Calculated properties

With PBEsol ΔSCF on r2SCAN+rVV10 geometries, we obtain for a Hf atom (in C2H6HfN; bonded to N, and to 4 O of the surface) of the adsorbed product of the step O-H* + (O)2Hf(NMe2)2* → (O)3Hf(NMe2)* + HNMe2 (earlier: Hf(NMe2)4 binds at O-H and loses NMe2 as HNMe2, then the grafted group loses NMe2 as HNMe2 to another O-H) on monoclinic HfO2(001) hydroxylated to 7.6 bridged OH groups/nm² (adsorption density 0.95 nm⁻²) (remark: its lab check passed, but had no case like this; the product may have lower forms; less sure for a transition metal in a compound) a Hf 4f7/2 chemical shift referenced to the substrate's own Hf 4f7/2 line of -0.87 eV.